Crystal & Space group & System & Theory & Remark & Result \\
\hline
Mg$_8$YAg$_4$ & C2/m & zinc substituting for magnesium (12-fold site), 1 in 16 & SOGGA & - & density of states N(E) averaged over approximately E$_F$ ± 0.4 eV 0.485 states/eV per atom \\
Mg$_4$Zr$_4$PdAu$_3$In$_4$ & P$\bar{4}$3m & - & DFT (r2SCAN) & doubtful: the average over energy may be far from the value at the Fermi level itself, and can even change the other way & density of states N(E) averaged over approximately E$_F$ ± 0.4 eV 0.411 states/eV per atom \\
Cr4VTe8 & P-3m1 & Sn substituting for Cr (8-fold site), 1 in 8 & N12 & - & density of states N(E) averaged over approximately E$_F$ ± 0.4 eV 0.628 states/eV per atom; spin polarisation of the electronic states near the Fermi level 49.72 %; total magnetization of the cell 22.01 Bohr magnetons; largest single-site spin moment (m$_{max}$) 2.738 Bohr magnetons \\
TiNiSi & P$\bar{6}$2m & neutral titanium vacancy, 27-atom cell & DFT (PBEsol) & doubtful: the average over energy may be far from the value at the Fermi level itself, and can even change the other way & density of states N(E) averaged over approximately E$_F$ ± 0.4 eV 0.700 states/eV per atom \\
Nb$_3$AlC$_2$N$_2$ & P3m1 & neutral nitrogen vacancy (next to 3 Al and 1 Nb), 32-atom cell & OFR2 & - & density of states N(E) averaged over approximately E$_F$ ± 0.4 eV 0.492 states/eV per atom \\
AgCu$_5$Zn$_4$ & P4/mmm & lithium substituting for silver, 1 in 4 & DFT (PBEsol) & - & density of states N(E) averaged over approximately E$_F$ ± 0.4 eV 0.272 states/eV per atom \\
hafnium digermanide & P3$_2$12 & scandium substituting for hafnium, 1 in 9 & hybrid DFT (HSE06) & - & density of states N(E) averaged over approximately E$_F$ ± 0.4 eV 0.318 states/eV per atom \\
PtNi$_2$CuAl$_4$ & Pmmm & manganese substituting for nickel (site 2 of 2), 1 in 8 & DFT (r2SCAN) & - & density of states N(E) averaged over approximately E$_F$ ± 0.4 eV 0.326 states/eV per atom \\
Co2AlGe2 & P-3m1 & neutral Co vacancy, 30-atom cell & DFT (r2SCAN) & - & density of states N(E) averaged over approximately E$_F$ ± 0.4 eV 0.371 states/eV per atom \\
RuAsO$_4$ & I4$_1$md & nitrogen substituting for oxygen (next to 2 As and 1 Ru), 1 in 16 & hybrid DFT (HSE06) & - & density of states N(E) averaged over approximately E$_F$ ± 0.4 eV 0.194 states/eV per atom \\
PtCu3 & Pm-3m & Cr substituting for Cu, 1 in 24 & hybrid DFT (HSE06) & - & density of states N(E) averaged over approximately E$_F$ ± 0.4 eV 0.248 states/eV per atom; spin polarisation of the electronic states near the Fermi level 8.03 %; total magnetization of the cell 3.748 Bohr magnetons; largest single-site spin moment (m$_{max}$) 3.570 Bohr magnetons \\
Ni3CuO & Pm-3m & neutral Ni-on-Cu antisite, 40-atom cell & MS1 & - & density of states N(E) averaged over approximately E$_F$ ± 0.4 eV 0.871 states/eV per atom; spin polarisation of the electronic states near the Fermi level -50.56 %; largest single-site spin moment (m$_{max}$) 1.176 Bohr magnetons \\
FeCuPd8Pt & Cm & - & LDA+SOC & - & density of states N(E) averaged over approximately E$_F$ ± 0.4 eV 1.177 states/eV per atom; largest single-site spin moment (m$_{max}$) 3.184 Bohr magnetons; highest atom-resolved orbital moment m$_L$ in absolute value 0.060 Bohr magnetons \\
Co$_4$NiSi$_5$ & P4/m & neutral cobalt vacancy, 30-atom cell & hybrid DFT (HSE06) & - & density of states N(E) averaged over approximately E$_F$ ± 0.4 eV 0.223 states/eV per atom; spin polarisation of the electronic states near the Fermi level -1.00 %; total magnetization of the cell 4.271 Bohr magnetons; largest single-site spin moment (m$_{max}$) 0.922 Bohr magnetons \\
Nb$_3$Si$_2$ & P4/mbm & lithium substituting for silicon, 12.5% Li & r²SCAN+SOC & - & density of states N(E) averaged over approximately E$_F$ ± 0.4 eV 0.447 states/eV per atom \\
Cs2RuCl2Br4 & I4/mmm & - & DFT (PBEsol) & - & density of states N(E) averaged over approximately E$_F$ ± 0.4 eV 0.465 states/eV per atom; spin polarisation of the electronic states near the Fermi level -86.20 %; largest single-site spin moment (m$_{max}$) 1.298 Bohr magnetons \\